Simulation summary

TiW (Pm-3m, cubic), neutral titanium vacancy (V(Ti)), supercell of 32 atoms
functional: PW91
mean density of states in a window of roughly ±0.4 eV centred on EF: 1.052 states/eV per atom

L12 PtAu3
functional: GGA-PBEsol
remark: doubtful
mean density of states in a window of roughly ±0.4 eV centred on EF: 0.439 states/eV per atom
enthalpy of mixing ΔH_mix with respect to pure Fm-3m platinum and Fm-3m gold: 41.93 meV per atom

WMo2C3 (P-6m2, hexagonal), neutral molybdenum vacancy (V(Mo)), supercell of 24 atoms
functional: GGA-PBEsol
mean density of states in a window of roughly ±0.4 eV centred on EF: 0.283 states/eV per atom

cubic Laves phase ZrNi2
functional: SCAN
mean density of states in a window of roughly ±0.4 eV centred on EF: 0.877 states/eV per atom

hcp rhenium (P63/mmc, hexagonal), neutral oxygen interstitial defect (O(i)), supercell of 36 atoms
functional: TPSS
mean density of states in a window of roughly ±0.4 eV centred on EF: 0.791 states/eV per atom

MgCNi3 (Pm-3m, cubic), boron on the carbon site (B(C)), 1 out of 8
functional: GGA-PBE
remark: doubtful
mean density of states in a window of roughly ±0.4 eV centred on EF: 0.669 states/eV per atom

IrPtPd2Si4 (Pm, monoclinic), cadmium on the palladium site (Cd(Pd)) (next to 2 Pd, 2 Pt and 6 Si), with 12.5% cadmium
functional: r²SCAN
mean density of states in a window of roughly ±0.4 eV centred on EF: 0.229 states/eV per atom

Pt4SSe3Te4 (P3m1, trigonal), arsenic on the tellurium site (As(Te)) (site 2 of 4), with 25% arsenic
functional: LDA
mean density of states in a window of roughly ±0.4 eV centred on EF: 0.345 states/eV per atom

Ag2AuIn (F222)
functional: GGA-PBE
mean density of states in a window of roughly ±0.4 eV centred on EF: 0.284 states/eV per atom

Si3C (P-4m2, tetragonal), neutral carbon vacancy (V(C)), supercell of 32 atoms
functional: r²SCAN
mean density of states in a window of roughly ±0.4 eV centred on EF: 0.177 states/eV per atom

Co3Ni3Sb2 (P4mm, tetragonal)
functional: WC
mean density of states in a window of roughly ±0.4 eV centred on EF: 0.875 states/eV per atom
maximum atom-resolved spin moment: 0.522 μB

NbW2MoSi8 (P2/m, monoclinic), neutral tungsten vacancy (V(W)) (site 1 of 2), supercell of 24 atoms
functional: LDA
mean density of states in a window of roughly ±0.4 eV centred on EF: 0.257 states/eV per atom

FeB-type titanium monosilicide, neutral native titanium interstitial (Ti(i)), supercell of 32 atoms
functional: GGA-PBE
mean density of states in a window of roughly ±0.4 eV centred on EF: 0.526 states/eV per atom

Sn4SiGe3 (Pm, monoclinic), neutral tin vacancy (V(Sn)) (site 1 of 4), supercell of 32 atoms
functional: GGA-PBE
mean density of states in a window of roughly ±0.4 eV centred on EF: 0.284 states/eV per atom

Hf2ZrN2 (R-3m, rhombohedral), titanium on the zirconium site (Ti(Zr)), with 14.3% titanium
functional: WC
mean density of states in a window of roughly ±0.4 eV centred on EF: 0.440 states/eV per atom

ZrTiSi2 (Pmn21, orthorhombic), germanium on the silicon site (Ge(Si)) (next to 2 Si, 4 Ti and 3 Zr), with 12.5% germanium
functional: GGA-PBEsol
mean density of states in a window of roughly ±0.4 eV centred on EF: 0.367 states/eV per atom

HfZr2CN2 (P3m1)
functional: LDA
mean density of states in a window of roughly ±0.4 eV centred on EF: 0.287 states/eV per atom

CdSnP2 (R3m), Te substituting for P (next to 3 Cd and 1 Sn), 7.14% Te
functional: GGA-PBEsol
mean density of states in a window of roughly ±0.4 eV centred on EF: 0.181 states/eV per atom

NiCuAl (P3m1)
functional: GGA-PBEsol
mean density of states in a window of roughly ±0.4 eV centred on EF: 0.598 states/eV per atom

TaWMoP3 (Cm, monoclinic), carbon on the phosphorus site (C(P)) (next to 1 Mo, 3 Ta and 2 W), with 11.1% carbon
functional: r²SCAN
mean density of states in a window of roughly ±0.4 eV centred on EF: 0.395 states/eV per atom

TaSiC2 (P3m1), neutral Si vacancy (site 1 of 2), under +1.5% of biaxial strain in the (0001) plane (on the ordered crystal's own axes), 32-atom cell
functional: GGA-PBE
mean density of states in a window of roughly ±0.4 eV centred on EF: 0.366 states/eV per atom

ZrAl3-type Pd3Tl (I4/mmm), neutral Pd vacancy (site 1 of 3), 32-atom cell
functional: GGA-PBEsol
mean density of states in a window of roughly ±0.4 eV centred on EF: 0.437 states/eV per atom

MgAl3 (Cmmm, orthorhombic)
functional: LAK
remark: doubtful
mean density of states in a window of roughly ±0.4 eV centred on EF: 0.318 states/eV per atom

NbWS4 (Pmma), neutral W-on-Nb antisite, 24-atom cell
functional: rev-vdW-DF2
remark: doubtful
mean density of states in a window of roughly ±0.4 eV centred on EF: 0.339 states/eV per atom

TaIrCo2 (P4/mmm, tetragonal)
functional: GGA-PBEsol
mean density of states in a window of roughly ±0.4 eV centred on EF: 0.923 states/eV per atom

δ3-molybdenum mononitride
functional: LDA
mean density of states in a window of roughly ±0.4 eV centred on EF: 0.395 states/eV per atom

VCrAs2 (Pmc21, orthorhombic), phosphorus on the arsenic site (P(As)) (next to 2 As, 2 Cr and 4 V), with 6.25% phosphorus
functional: GGA-PBEsol
mean density of states in a window of roughly ±0.4 eV centred on EF: 0.804 states/eV per atom

WMoP2I2 (Pmc21, orthorhombic)
functional: optB86b-vdW
mean density of states in a window of roughly ±0.4 eV centred on EF: 0.605 states/eV per atom

TaWSe2Te2 (P3m1, trigonal)
functional: LDA
mean density of states in a window of roughly ±0.4 eV centred on EF: 0.427 states/eV per atom

palladium diselenide (Pa-3, cubic), neutral selenium vacancy (V(Se)), supercell of 24 atoms
functional: GGA-PBEsol
mean density of states in a window of roughly ±0.4 eV centred on EF: 0.586 states/eV per atom

Cu3Au-type Ni3Pt
functional: GGA-PBE
mean density of states in a window of roughly ±0.4 eV centred on EF: 1.502 states/eV per atom
spin polarization near the Fermi level: -57.51 %
maximum atom-resolved spin moment: 0.729 μB
isotropically averaged Drude plasma energy: 6.418 eV
orientation-averaged ρλ product: 5.021 10⁻¹⁶ Ω m²
enthalpy of mixing ΔH_mix with respect to pure Fm-3m nickel and Fm-3m platinum: -72.78 meV per atom

GeSi3C3Sn (Pm, monoclinic), boron on the carbon site (B(C)) (site 1 of 6), with 16.7% boron
functional: SCAN
mean density of states in a window of roughly ±0.4 eV centred on EF: 0.065 states/eV per atom